With r²SCAN, we obtain for CuAg3Cd2Ge2S4Se4 (C2) a heat of formation of -0.41 eV per atom. With HSE, we obtain for the hafnium niobium nitride HfNb3N2 (P4mm, #99) an electronic DOS in a window of about ±0.2 eV centered on the Fermi energy of 0.499 states/eV per atom, a Hill shear modulus of 118.4 GPa, an E_Hill of 303.2 GPa, an elastic modulus C11 of 377.8 GPa, an elastic modulus C12 of 147.8 GPa and an elastic modulus C13 of 152.7 GPa. Calculations on the Hf-Mn-Ag compound Hf3Mn2Ag (P4/mmm, #123) with SevenNet-l3i5 (machine-learned potential) yield a bulk modulus of 149 GPa. Calculations on Ba4Mg8SnBiAs6 (I-42m, #121) with PET-OMat-S (machine-learned potential) yield a bulk modulus of 39 GPa. Calculations on Sr2FeCrSe6 (Fm-3m) (at 8 GPa) with GGA-PBEsol yield a volume of 20.6 A^3/atom. Calculations on Be2Ge2P3Bi (C2, #5) with GGA-PBEsol yield a Hill shear modulus of 52.48 GPa, an E_Hill of 128.1 GPa, a ν_VRH of 0.220, an isotropic aggregate V_P of 5.422 km/s, a transverse elastic wave velocity in the polycrystal of 3.247 km/s and a Debye characteristic temperature from elastic data of 398.1 K. Calculations on the tungsten molybdenum oxide WMoO6 (P4/mmm, #123) with HSE yield a theoretical min. direct gap of 1.268 eV. Calculations on KMnCl3 (Pm-3m) (-2% biaxial strain in the (111) plane) with HSE yield a largest atomic spin magnetic moment of 4.556 μB, an energy relative to the unstrained structure of 3.885 meV per atom and a mean in-plane stress σ_∥ (positive = tensile) of -1.245 GPa. When unstrained KMnCl3 (orthorhombic, Pnma) is measured, the ordered moment is 3.78 μB (for Mn, 1.4 K). Calculations on Sc4IrCoNi2 (R-3m) with GGA-PBEsol yield an a of 4.425 angstrom, a unit-cell parameter c of 21.66 angstrom, a volumetric mass density of 7.436 g/cm³ and a ⟨d_NN⟩ of 2.676 angstrom. With r²SCAN, we obtain for the V-W-Ru compound V4WRu (P4/mmm, #123) a volume of 13.7 A^3/atom. Calculations on the Sc-Ta-Co compound Sc3TaCo4 (P4/mmm, #123) with BEEF-vdW (remark: doubtful: it includes the strain energy of another functional's geometry) yield a heat of formation of -0.31 eV per atom. With HSE, we obtain for Ga4Al2As3Sb3 (P3m1, #156) (+3% (0001) biaxial strain, out-of-plane dimension fixed) a theoretical min. direct gap of 0.151 eV.